{"formula": "polar o-phase (Pca21) HfO2 (011) film with 8 layers of metal ions and vacuum on both sides", "case": "polarized along c, with F⁻ and H⁺ adsorbed on the positive and negative surfaces respectively, each at a coverage of 1 per 37 Å²", "xc": "HSE06 on r2SCAN+rVV10 geometries", "remark": "this method missed its lab check; sensitive to the arrangement of H; the k-mesh can miss a band edge", "ionization energy (IE) from the bulk VBM at the face with positive polarization charge [eV]": 9.57, "ionization energy from the bulk VBM at the negative polar surface [eV]": 6.84}
{"formula": "vacuum-separated ZrO2 (001) slab containing 6 cation planes and constructed from the antipolar orthorhombic structure (space group Pbca)", "case": "orientation referred to a 10.1 Å × 5.3 Å × 5.1 Å cell, in-plane strain εxx = εyy = +3%, uncovered faces", "xc": "r2SCAN+rVV10", "remark": "the same calculation in HSE06 missed its lab check; the k-mesh can miss a band edge", "ionisation potential from the bulk valence band maximum averaged over the two faces [eV]": 8.09}
{"formula": "polar o-phase (Pca21) Hf0.5Zr0.5O2 (100) film with 2 layers of metal ions and vacuum on both sides", "case": "2 H2O adsorbed for every 26 Å² of each face, alternately stacked Hf and Zr planes, polar direction parallel to c", "xc": "HSE06 on r2SCAN+rVV10 geometries", "remark": "not checked against measurements; sensitive to the arrangement of H; the k-mesh can miss a band edge", "ionisation energy EI on the P+ side [eV]": 7.02, "ionization potential (IP) of the negative polar face [eV]": 7.18, "Eea (positively polarised face) [eV]": 1.01, "P− surface electron affinity [eV]": 1.17, "theoretical Eg (counting any surface states) [eV]": 6.01}
{"formula": "free-standing rutile (P42/mnm) TiO2(101) slab with 6 cation layers", "case": "2×1 slab, coverage of 5 HF per 50 Å² on each face", "xc": "one-shot HSE06 on r2SCAN+rVV10 orbitals and geometries", "remark": "this method missed its lab check; some molecules are loosely bound and turn easily; sensitive to the arrangement of H; the k-mesh can miss a band edge", "ionisation potential from the bulk valence band maximum averaged over the two faces [eV]": 8.29}